{"formula": "vapor-phase conversion of MoCl5 and Zn(C2H5)2 into Mo(C2H5)Cl4 and Zn(C2H5)Cl by exchange of ligands", "xc": "transition-state theory with Eckart tunneling on PBE0-D3(BJ)//ωB97X-D3(BJ)", "remark": "not checked against measurements; overstated, as the saddle lies below the reactants", "log10 of the high-pressure-limit rate constant (cm³ molecule⁻¹ s⁻¹) at 100 °C": -13.3, "log10 of the high-pressure-limit rate constant (cm³ molecule⁻¹ s⁻¹) at 200 °C": -14.0, "log10 of the high-pressure-limit rate constant (cm³ molecule⁻¹ s⁻¹) at 300 °C": -14.3, "log10 of the high-pressure-limit rate constant (cm³ molecule⁻¹ s⁻¹) at 400 °C": -14.6}
{"formula": "amorphous phase of In-Ga-Zn-O with 1:1:2 cation stoichiometry", "case": "O atom (bonded to 1 In, 1 Ga and 1 Zn; 3.56 Å from the defect) at interstitial H (charge -1; as a hydroxyl; nearest metals In at 2.5 Å, In at 2.6 Å, Zn at 2.6 Å, Zn at 2.8 Å and In at 2.9 Å)", "xc": "r²SCAN", "remark": "not checked against measurements; a learned potential made the glass; metals trap two of the electrons, and in HSE06 such forms are almost never as stable as charge +1; without the cell's charged background, about 0.2 eV higher per unit of positive charge; with the core hole its sign may differ", "initial-state O 1s core-level binding energy shift relative to the O average in the defect-free film [eV]": -0.26, "initial-state O 1s core-level binding energy shift relative to the same atom in the defect-free structure [eV]": -0.05}
{"formula": "clean Rh(111) surface", "case": "surface Rh atom (bonded to 9 Rh, and to Zr of the adsorbate; 0.1 Å below the adsorbate-free surface's top heavy atom) beside intact adsorbed ZrCl4, coverage 1.01 per nm²", "xc": "r2SCAN ΔSCF on r2SCAN+rVV10 geometries", "remark": "its lab check passed, but had no case like this", "Rh 3d5/2 XPS peak position on a Fermi-referenced binding-energy scale calibrated with one measured line [eV]": 307.12, "Rh 3d5/2 CLS relative to the substrate component [eV]": -0.10, "Rh 3d5/2 initial-state shift vs. the substrate line [eV]": -0.49, "Rh 3d5/2 core-level shift from the substrate line (final-state part only) [eV]": 0.39}
{"formula": "WCl5_ads → WCl4_ads + Cl_ads on silicon-terminated tetragonal WSi2(112)", "xc": "rev-vdW-DF2", "remark": "this method missed its lab check; a reactant or product has no intact minimum; further bonds break past the saddle", "activation energy (Ea) relative to the adsorbed reactant state [eV]": 0.10, "energy of the activated complex relative to the reactant in the gas phase [eV]": -2.80}
{"formula": "clean amorphous InGaZnO4", "case": "surface Ga atom (bonded to 4 O, and to N of the adsorbate; 1.7 Å below the adsorbate-free surface's top heavy atom) beside intact adsorbed HfCp(NMe2)3, coverage 0.86 per nm²", "xc": "PBEsol ΔSCF on r2SCAN+rVV10 geometries", "remark": "its lab check passed, but had no case like this; one small patch, and a learned potential made the glass", "Ga 2p3/2 CLS relative to the substrate component [eV]": -0.19}
{"formula": "elementary step HCN* + * → CH* + N* on NbSi2(10-12) with Si termination", "xc": "rev-vdW-DF2", "remark": "this method missed its lab check; the barrier may be far too high, as the path may not begin at the reactant's lowest pose", "activation energy (Ea) relative to the adsorbed reactant state [eV]": 0.93, "energy of the activated complex relative to the reactant in the gas phase [eV]": -1.25}
{"formula": "bare wurtzite ZnO(10-10)", "case": "ligand transfer O* + MoF6 → O-MoF5* + F*, which hands F to a top Zn atom (originally bonded to 3 O), 1.34 nm² cell", "xc": "r2SCAN+rVV10", "remark": "not checked against measurements; a higher saddle may lie on the way; the saddle may be that of another motion", "activation energy Ea, referenced to the adsorbed state [eV]": 0.36, "transition state energy with respect to the separated reactants [eV]": -2.02, "Eb,rev [eV]": 0.06}
{"formula": "gaseous TaCl3(OtBu)", "case": "name: (tert-butoxo)trichlorotantalum", "xc": "ωB97M-V//ωB97X-D3(BJ)", "Ta 5d contribution to the orbital from which the electron is removed in vertical ionisation [%]": 66, "Cl 3p contribution to the orbital from which the electron is removed in vertical ionisation [%]": 18, "Ta 6s contribution to the orbital from which the electron is removed in vertical ionisation [%]": 7, "hole-orbital weight outside the occupied free-atom shells (vertical ionization) [%]": 5, "r_rms (ionized orbital, vertical ionization) [Å]": 1.6}
{"formula": "pair of neutral K and V atoms in vacuum", "case": "lowest electronic state found, classical scattering by the repulsive part of the potential, by centre-of-mass energy", "xc": "scalar-relativistic r2SCAN", "remark": "not checked against measurements", "transport cross section at 100 eV [Å²]": 3.34, "transport cross section at 300 eV [Å²]": 1.91, "transport cross section at 1000 eV [Å²]": 0.955, "transport cross section at 3000 eV [Å²]": 0.440}
{"formula": "amorphous In-Ga-Zn oxide (In:Ga:Zn = 4:1:1)", "case": "In atom (bonded to 6 O; to 5 O without the defect; 3.14 Å from the defect) at interstitial H (charge -1; as a hydroxyl; nearest metals Ga at 2.5 Å, In at 2.6 Å, In at 2.7 Å, Ga at 2.8 Å and In at 3.1 Å)", "xc": "LAK on r2SCAN geometries", "remark": "such values missed their lab check, which had only other elements; a learned potential made the glass; metals trap two of the electrons, and in HSE06 such forms are almost never as stable as charge +1; includes a lasting rearrangement of the glass; the sign means little, as η is near 1", "QCC C_Q for In-115 [MHz]": -165}
{"formula": "clean TiN(100)", "case": "reaction Hf(NMe2)4 → C8H23HfN4* + H* (by C-H scission, on the surface's metal atoms; Hf(NMe2)4 = tetrakis(dimethylamido)hafnium) at a full inhibitor layer of bis(dimethylamino)dimethylsilane (bound by SiMe2(NMe2)2 → SiC4H12N* + C2H6N*; 1.1 per nm²), less one molecule per cell,, 1.78 nm² cell, gas at 10 Pa", "xc": "transition-state theory on r2SCAN+rVV10", "remark": "not checked against measurements; no path to this product was searched; with estimated vibrations", "log10 of net reaction events per site per second at 150 °C, disregarding competing reactions": -15.8, "log10 of net reaction events per site per second at 250 °C, disregarding competing reactions": -10.3, "log10 of net reaction events per site per second at 350 °C, disregarding competing reactions": -6.5}
{"formula": "electron-impact fragmentation of Mo(O)HCl gas into a rearranged MoHCl⁺ cation and the atomic anion O⁻", "xc": "CCSD(T)//ωB97X-D3(BJ)", "remark": "not checked against measurements; some of this molecule's thresholds have a large triples correction", "0 K thermochemical threshold energy [eV]": 13.51}
{"formula": "CH3Br(ads) on TaSi2(10-12) with Si termination", "xc": "r2SCAN+rVV10//rev-vdW-DF2", "remark": "the same calculation in rev-vdW-DF2 missed its lab check", "ΔE_ads (negative for stable adsorption) [eV]": -0.48, "formation energy (gas-phase references: CH4, HBr, H2) [eV]": 0.36}
{"formula": "unsupported (111) nanosheet comprising 5 cationic layers of m-ZrO2 (P21/c)", "case": "1×2 cell, bare", "xc": "r2SCAN+rVV10", "remark": "this method missed its lab check", "Δd_1,2/d_bulk (cation layers counted from the surface, average of both surfaces) [%]": -0.2, "Δd_2,3/d_bulk (cation layers counted from the surface, average of both surfaces) [%]": 0.3}
{"formula": "Σ5 (210)[001] symmetric tilt grain boundary in bcc Mo", "xc": "PBEsol", "remark": "the same calculation in r2SCAN missed its lab check", "grain boundary formation energy [J m-2]": 2.093}
{"formula": "clean Cu(111) surface", "case": "surface Cu atom (bonded to 9 Cu, and to N of the adsorbate; 0.2 Å above the adsorbate-free surface's top heavy atom) beside reacted (3-dimethylaminopropyl)dimethylindium (split into C6H15InN (on Cu) and CH3 (on Cu)), coverage 1.14 per nm²", "xc": "r2SCAN on r2SCAN+rVV10 geometries", "remark": "other products may be lower", "ground-state QTAIM charge of Cu [e]": 0.15, "Cu Bader charge (core-hole state, incl. hole charge) [e]": 0.65}